Task: estimate the DFT-r2SCAN result for In7N2P5 (I-4m2).
Answer: formation energy per atom -0.2 eV per atom

Task: estimate the DFT-PBEsol result for CaCuBr6 (#148).
Answer: formation energy per atom -0.8 eV per atom